First-principles data

HSE06@PBE gives ordered InCl0.5I0.5 (space group Amm2, No. 38) a theoretical band gap of 1.4 eV. HSE gives ZnCu2GeTe4 (space group I-42m, No. 121) a theoretical band gap of 0.4 eV. LAK gives Al2In4N5P (space group P3m1, No. 156) a theoretical band gap of 0.0 eV. HSE06@PBE gives a two-dimensional (2D) nanosheet of ordered GaSe0.5S0.5 (both in-plane lattice constants changed by +2%) a theoretical band gap of 2.4 eV.